Crystal; Case; Method; Remark; Ground-state QTAIM charge of Mo [e]; net Bader charge of the core-ionized molybdenum atom, core-hole charge included [e]; Difference between the highest and lowest initial-state Mo 3d5/2 shifts of like atoms [eV]
bare Mo(110) slab; "surface Mo atom (bonded to 10 Mo, and to Cl of the adsorbate; level with the adsorbate-free surface's top heavy atom; one of 6 alike) beside reacted PCl3 (split into P (on Mo) and 3 × Cl (on Mo)), surface concentration Γ = 0.89 nm⁻²"; r2SCAN on r2SCAN+rVV10 geometries; other products may be lower; 0.16; -0.28; 0.16